Calculated properties

ordered Mg$_{0.75}$Cd$_{0.25}$S (space group Cmmm) by r²SCAN+rVV10 -> average volume per atom 18.2 Å³/atom
TiNiAs$_{2}$ (space group Pnma) by r²SCAN -> average volume per atom 15.1 Å³/atom
ordered CdSn$_{0.5}$Si$_{0.5}$N$_{2}$ (010) surface (space group Pmn2$_{1}$) by r²SCAN (remark: on (010), O next to Cd, H to Cd and N) -> DFT-r2SCAN reaction barrier for H$_{2}$O dissociation from the adsorbed molecular precursor 0.07 eV, E$_{TS}$ for H$_{2}$O dissociation in r2SCAN -0.65 eV
Ca$_{3}$Ag$_{3}$In$_{8}$ (012) surface (space group Immm) by r²SCAN -> γ$_{surf}$ 0.76 J/m^2
CsKSnBi (space group Pbcm), (111) surface by r²SCAN+rVV10 -> work function 2.31 eV
BeCdGe$_{2}$P$_{4}$ (space group I$\bar{4}$) by the study of doping limits (r²SCAN+rVV10, against HSE06's band edges) -> upper limit of the Fermi level under n-type doping, measured down from the CBM 0.22 eV, p-type doping limit relative to the valence band maximum 0.29 eV
Ti$_{5}$V (space group Amm2) by r²SCAN -> average volume per atom 17.0 Å³/atom
tetragonal cadmium diphosphide by HSE06 with spin-orbit coupling where it matters, averaged at 300 K, over all directions -> average effective mass of holes with the HSE06 hybrid functional 0.90 m_e
La$_{4}$PtO$_{8}$ (space group C2/m) by r²SCAN+U+rVV10 -> mass density 6.80 g/cm3, energy relative to competing phases 63 meV per atom
MgIn$_{2}$SnAs$_{4}$ (space group I$\bar{4}$2m), C interstitial by r²SCAN+rVV10, against HSE06's band edges -> donor transition level below the conduction band minimum 0.32 eV, acceptor level position above E$_{v}$ 0.84 eV, deepest defect level measured from the nearest band edge 0.32 eV
TiFeCoGe (space group F$\bar{4}$3m) by r²SCAN -> maximum local magnetic moment 1.45 μB, spontaneous magnetization 0.00 T, magnitude of the spin polarisation P at the Fermi energy 0.00 %, energy advantage of parallel spin alignment over the best alternative arrangement -64 meV per magnetic atom
RbLuO2 (space group R-3m) by r²SCAN -> bulk modulus 94 GPa
YAu (space group Cmcm) by r²SCAN -> mean energy for a set of vacant lattice sites 1.68 eV
Ba$_{5}$Co$_{4}$MnO$_{14}$ (110) surface (space group P2$_{1}$) by r²SCAN+U -> γ$_{surf}$ 0.72 J/m^2
Ba$_{6}$Bi$_{3}$O$_{2}$ (space group I4/mmm) by r²SCAN+rVV10 -> E$_{form}$ -1.77 eV per atom
Zr$_{3}$Tc$_{2}$Al (space group P4/mmm) by r²SCAN -> bulk modulus 148 GPa